r2SCAN gives CuMg(SeO4)2 (space group P21/c) a separation of the two highest valence bands in the VBM spin channel of 0.03 eV.
r2SCAN+rVV10 gives Hg2TcO2F4 (space group C2/m) a separation of the two highest valence bands in the VBM spin channel of 0.77 eV.
r2SCAN+rVV10 predicts that Cl<sub>5</sub>PuRb<sub>2</sub> (space group #62) has a separation of the two highest valence bands in the VBM spin channel of 0.00 eV and an energy separation between the spin-up and spin-down valence-band maxima of 2.10 eV.
r2SCAN+U gives ClI<sub>5</sub>Rb<sub>2</sub>U (space group #107) a separation of the two highest valence bands in the VBM spin channel of 0.00 eV.
r2SCAN+rVV10 gives Cl<sub>8</sub>EuSr<sub>3</sub> (space group #139) a separation of the two highest valence bands in the VBM spin channel of 0.04 eV.
r2SCAN+U predicts that CoCrO<sub>6</sub>Sb (space group #102) has a separation of the two highest valence bands in the VBM spin channel of 0.00 eV.
r2SCAN predicts that Ag<sub>2</sub>F<sub>8</sub>SrZn (space group #2) has a separation of the two highest valence bands in the VBM spin channel of 0.05 eV.
r2SCAN+U gives CrO<sub>6</sub>TbTe (space group #163) a separation of the two highest valence bands in the VBM spin channel of 0.00 eV.
r2SCAN+U gives cobalt(II) chromate (space group #63) a separation of the two highest valence bands in the VBM spin channel of 0.00 eV.
r2SCAN gives Yb(CO<sub>3</sub>)(OH) (space group #19) a separation of the two highest valence bands in the VBM spin channel of 0.00 eV and an energy separation between the spin-up and spin-down valence-band maxima of 0.09 eV.
r2SCAN gives Cm<sub>2</sub>Ti<sub>2</sub>O<sub>5</sub>S<sub>2</sub> (space group #139) a separation of the two highest valence bands in the VBM spin channel of 0.00 eV.
r2SCAN predicts that Cs<sub>2</sub>Cu<sub>3</sub>F<sub>12</sub>Zr (space group #11) has a separation of the two highest valence bands in the VBM spin channel of 0.00 eV and an energy separation between the spin-up and spin-down valence-band maxima of 0.21 eV.
r2SCAN predicts that FMnPSr (space group #129) has a separation of the two highest valence bands in the VBM spin channel of 0.00 eV.
r2SCAN gives K2TlPuO6 (space group Fm-3m) a separation of the two highest valence bands in the VBM spin channel of 0.04 eV.
r2SCAN predicts that CrOSe (space group C2/m) has a separation of the two highest valence bands in the VBM spin channel of 0.29 eV.
r2SCAN gives Ca<sub>2</sub>EuO<sub>6</sub>Ru (space group #7) a separation of the two highest valence bands in the VBM spin channel of 0.00 eV.
r2SCAN+U+rVV10 predicts that Br<sub>4</sub>CsOW (space group #5) has a separation of the two highest valence bands in the VBM spin channel of 0.49 eV.
r2SCAN predicts that GdAg2InO4 (space group P-3m1) has a separation of the two highest valence bands in the VBM spin channel of 0.00 eV.
r2SCAN+rVV10 gives Br<sub>6</sub>HgNpPb (space group #163) a separation of the two highest valence bands in the VBM spin channel of 0.01 eV.
r2SCAN gives Am(BF4)3 (space group P63/m) a separation of the two highest valence bands in the VBM spin channel of 0.00 eV and an energy separation between the spin-up and spin-down valence-band maxima of 2.45 eV.
r2SCAN predicts that ordered Cu<sub>3</sub>I<sub>0.5</sub>Br<sub>0.5</sub>O<sub>4</sub> (space group #225) has a separation of the two highest valence bands in the VBM spin channel of 0.08 eV.
r2SCAN+U predicts that AlB<sub>2</sub>CeO<sub>6</sub> (space group #148) has a separation of the two highest valence bands in the VBM spin channel of 2.52 eV and an energy separation between the spin-up and spin-down valence-band maxima of 2.54 eV.
r2SCAN+U gives BFe<sub>2</sub>O<sub>4</sub> (space group #26) a separation of the two highest valence bands in the VBM spin channel of 0.00 eV.
r2SCAN predicts that Li5MnH8 (space group Cmmm) has a separation of the two highest valence bands in the VBM spin channel of 1.12 eV.